gas-phase dissociative electron attachment e⁻ + InH3(NHMe2) → InH3⁻ + HNMe2 / ωB97M-V//ωB97X-D3(BJ) (remark: not checked against measurements) / thermochemical threshold energy at 0 K: 0.38 eV
SiO2(101) (α-cristobalite, single SiOH: 4.9 nm⁻²), Si atom (in a molecule with no bond to the surface; bonded to 3 O and C) of intact adsorbed SiPh(OMe)3, adsorbed at a surface density of 0.61 × 10¹⁴ per cm² / HSE06 ΔSCF on r2SCAN+rVV10 geometries (remark: its lab check passed, but had no case like this) / core-level Si 2p3/2 binding energy (from the vacuum level of the adsorbate-free surface, calibrated to one measured line): 108.10 eV / core-level Si 2p3/2 binding-energy shift (relative to the substrate's own line): -0.60 eV
threefold-coordinated N with a dangling bond (bonded to three Ga) near Si$_{3}$N$_{4}$/GaN interfaces on polar GaN faces, 1.1 Å from the Si$_{3}$N$_{4}$/N-face GaN(000-1) interface (interface 2), on the GaN side / HSE (remark: one site in one model) / net spin moment (charge state 0): 1 μB / length of the N atom's shortest bond, to Ga (charge state 0): 1.913 Å / intrinsic atomic orbital (IAO) charge of the N atom (charge state 0): -0.58 e / largest Hirshfeld spin of one atom, on N (charge state 0): 0.75 μB
the gas-phase reaction PH2(NEt2) → PH3 + EtN=CHMe / ωB97M-V//PBE0-D3(BJ) (remark: not checked against measurements) / reaction enthalpy at 298 K: 56.6 kJ/mol / Gibbs energy of reaction at 298 K and 1 bar: 8 kJ/mol / Gibbs energy of reaction at 500 K and 1 bar: -26 kJ/mol / Gibbs energy of reaction at 700 K and 1 bar: -60 kJ/mol
single Ti atom on suspended single-layer 1T-PtS2 with one V_S in the top face / HSE06+rVV10 on r2SCAN+rVV10 geometries (remark: not checked against measurements; the top is a crossing of two electronic states; a trap on the path costs more to leave; from below, a trap on the path costs more to leave; assumes that the spin changes freely) / barrier to pass through the sheet from where it lands (from above): 2.29 eV / barrier to pass through the sheet from where it lands (from below): 0.65 eV
O-site C near the a-Al2O3/a-InGaZnO4 interface, distance from interface 1 into the amorphous InGaZnO4: 1.2 Å / r²SCAN (remark: one site in one model; one charge is only metastable; includes a wider rearrangement of the stack; its depth differs with its charge; the same calculation in HSE06 missed its lab check) / transition level above valence band of amorphous InGaZnO4 (0/-1): 3.23 eV
fluorine interstitial in melt-quenched amorphous InGaZnO4 (270 K/ps), site occupied as fluoride at defect charge -1, F bound 2.04 Å from Zn and 2.15 Å from In, electron chemical potential at the CBM, ½F2 reference state / DD-PBE0 (remark: a learned potential made the glass; not checked against measurements; one site in one model) / formation energy (charge -1): -3.99 eV
β-Si3N4(0001) (6.0 NH2/nm², 6.0 NH/nm²), Br atom (in Br3Hf; bonded to Hf; accepting an H bond from N; one of 3 alike) of the adsorbed product of the step N-H* + HfBr4 → N-HfBr3* + HBr, adsorbed at a surface density of 0.67 × 10¹⁴ per cm² / HSE06 ΔSCF on r2SCAN+rVV10 geometries (remark: not checked against measurements; the product may have lower forms) / core-level Br 3d5/2 binding-energy shift (relative to Br bonded to Hf in gaseous HfBr4): -4.17 eV
4H-SiC, Ag_Si center, 4H structure, hexagonal Si lattice site, charge-neutral, spin moment 3 μ_B per defect, 1×10²⁰ defects per cm³, orientation-averaged / r2SCAN + T-matrix and Boltzmann transport (remark: this method missed its lab check; leaves out scattering by the defect's spin or reorientation) / lattice thermal conductivity at 200 K: 236 W/(m K) / lattice thermal conductivity at 400 K: 123 W/(m K) / lattice thermal conductivity at 600 K: 87.5 W/(m K)
hexagonal InN, Mg_i center, with the chemical potential of magnesium at -1.4 eV with respect to the elemental reference phase / r2SCAN with HSE06 band edges + a hydrogenic model with r2SCAN's band mass (remark: an unsure finite-size correction; a lower state may be missing; not checked against measurements) / formation energy with Fermi level at valence band top (charge +1): 0.21 eV / formation energy with Fermi level at valence band top (charge 0): 0.88 eV
polar Pca2₁ Hf0.5Zr0.5O2 containing Mg on 3.12% of cation sites together with compensating O-site vacancies on 1.56% of O sites, epitaxial constraint: polar phase (111), biaxial strain -1%, orientation of lowest energy for this phase, 1 SQS, Zr16Hf15MgO63 / DFT-LDA (remark: not checked against measurements) / shortest edge of the pseudocubic cell: 4.987 Å / middle edge of the pseudocubic cell: 5.008 Å / longest edge of the pseudocubic cell: 5.166 Å
O3 adsorbed on hydroxylated bixbyite Y2O3(111), with 3.1 bridging OH per nm², coverage 0.52 per nm², intact / r2SCAN+rVV10 in VASP (remark: not checked against measurements; the gap nearly closes, so it's sensitive to the cell and method) / adsorption energy (negative if bound): -1.53 eV
scission by HF(aq) with HCl(aq) of the Si–N bond in the SiF3-NHSiH3 cluster model of SiN_x, 3 more waters included explicitly, 1 mol dm⁻³ etchant with its components already associated, proceeds associatively / ωB97M-V/C-PCM//B3LYP-D4 (remark: this method missed its lab check) / Gibbs energy of the reactant complex relative to the separated reactants (25 °C): 33.5 kJ/mol / Gibbs energy of the first transition state relative to the separated reactants (Si-F forms, 25 °C): 40.6 kJ/mol / Gibbs energy of the first intermediate relative to the separated reactants (adduct, 25 °C): 39.5 kJ/mol / Gibbs energy of the second intermediate relative to the separated reactants (adduct, 25 °C): -18.6 kJ/mol / Gibbs energy of the third transition state relative to the separated reactants (Si-O forms and H transfer, 25 °C): -13.3 kJ/mol / Gibbs energy of the third intermediate relative to the separated reactants (adduct, 25 °C): -39.8 kJ/mol
Cu2O(100) with 5.6 bridging OH per nm² (a model of copper's native oxide), reaction HfCl4 → HfCl3* + Cl* at a full inhibitor layer of (dimethylamino)trimethylsilane (bound by SiMe3(NMe2) + H* → SiC3H9* + C2H7N; 2.8 per nm²), 1.43 nm² cell / r2SCAN+rVV10 (remark: not checked against measurements; a product has no bond to the surface, and might desorb; a surface atom is drawn up, over an unknown barrier) / reaction energy (from the separated reactants to the adsorbed products): -1.09 eV
Ru(0001) slab with an ordered (2×2) overlayer of O adatoms in threefold hcp positions (¼ monolayer), surface Ru atom (bonded to H and 9 Ru; 1.2 Å below the adsorbate-free surface's top heavy atom) beside intact adsorbed AlH3(NMe3), adsorbed at a surface density of 0.99 × 10¹⁴ per cm² / r2SCAN ΔSCF on r2SCAN+rVV10 geometries (remark: its lab check passed, but had no case like this; at best metastable, as a reacted form is lower) / core-level Ru 3d5/2 binding energy (from the Fermi level, calibrated to one measured line): 279.65 eV / core-level Ru 3d5/2 binding-energy shift (relative to the substrate's own line): -0.34 eV / initial-state part of the Ru 3d5/2 shift (relative to the substrate's own line): -0.37 eV / final-state (screening) part of the Ru 3d5/2 shift (relative to the substrate's own line): 0.03 eV
HO2⁻-driven oxidation in aqueous medium of the Ge–Si bond in a cluster mimicking SiGe beneath a native oxide film (Ge(OSiH3)3-SiH3), extra explicit H2O: 3, etchant: 1 mol/L, path: alternative to lowest found, mechanism: multistep oxidation / LC-ωPBE-D3(BJ)/SMD//B3LYP-D4 (remark: this method missed its lab check; rough, as a constrained structure stands in for a saddle; the vibrations don't confirm a saddle; ωB97M-V's barriers for Ge and SiGe are far above those from measured etch rates) / Gibbs energy barrier at 25 °C (largest rise from the reactants or any minimum reached first): 92.0 kJ/mol
AlMe2Cl adsorbed on bare monoclinic HfO2(-111), coverage 0.76 per nm², intact / RPA+rSE@PBEsol//r2SCAN+rVV10 (remark: not checked against measurements; counts from the monomer, though the vapour can be largely dimers) / adsorption energy (negative if bound): -2.83 eV
the gas-phase dissociative electron attachment e⁻ + Mo(C2H4)(CO)2 → Mo(CO)2⁻ + C2H4 / CCSD(T)//ωB97X-D3(BJ) (remark: not checked against measurements; some of this molecule's thresholds have a large triples correction) / thermochemical threshold energy at 0 K: 0.52 eV
reaction BCl(NH2)2⁺(g) → B(NH2)2⁺(g) + Cl(g) / ωB97M-V//ωB97X-D3(BJ) (remark: not checked against measurements) / dissociation energy at 0 K: 1.42 eV
diamond cubic Si, Ti_i diffusion, path: the lowest for long-range travel, charge +1 / r²SCAN (remark: this method missed its lab check) / migration volume (positive if pressure raises the barrier): 8.8 Å³ / slope of the migration barrier with tensile biaxial strain in the (001) plane (minimum over orientations): -73 meV/% / slope of the migration barrier with tensile biaxial strain in the (001) plane (maximum over orientations): -65 meV/% / slope of the migration barrier with tensile strain under uniaxial stress along [110] (minimum over orientations): -75 meV/% / slope of the migration barrier with tensile strain under uniaxial stress along [110] (maximum over orientations): 6 meV/%
W in place of one Rh atom 4.0 Å below the Rh(110) surface / r2SCAN+rVV10 on rescaled rev-vdW-DF2 geometries (remark: the same calculation in rev-vdW-DF2 missed its lab check on pure metals) / substitution energy (W taken from solid W, Rh returned to solid Rh): -1.19 eV / segregation energy (from the like site 5.2 Å deep, negative if this site is favored): -0.11 eV
ZrSi2 (Cmcm, no. 63), H at a vacancy trap on the Si sublattice, lowest-energy Si site, H coordinated by 2 Zr and 2 Si / r²SCAN / Bader charge of H: -0.50 e / Bader volume of H: 6.6 Å³
polar Pca2₁ ZrO2 containing Ca on 3.12% of cation sites together with compensating O-site vacancies on 1.56% of O sites, zero pressure, single Zr31CaO63 SQS realization, uniform (no nucleation or domain walls) switching via Pbcm with through-plane O displacement past the cations / GGA-PBEsol (remark: not checked against measurements) / switching barrier: 135.8 meV per formula unit / energy of the reversed state relative to the start, with the dopants left in place: -0.1 meV per formula unit / spontaneous polarization (half the charge switched along c): 65.2 μC/cm²
gas-phase ion-pair formation e⁻ + tBu-dad → (CH3)2CNCHCHNC(CH3)3⁺ (rearranged) + CH3⁻ + e⁻, parent molecule: 1,4-di-tert-butyl-1,4-diazabutadiene / PBE0-D3(BJ)//ωB97X-D3(BJ) (remark: not checked against measurements) / thermochemical threshold energy at 0 K: 8.17 eV